ordered W0.5Mo0.5Se1.5Te0.5 (P3m1), vanadium at the W position, 1 in 4 by LDA -> computed widest gap near the Fermi level 0.425 eV, computed gap between filled and empty levels 0.000 eV
HfZrTi2O8 (Cm), Pd substituting for Ti (6-fold site), 25% Pd by HSE -> computed widest gap near the Fermi level 3.158 eV, computed gap between filled and empty levels 3.158 eV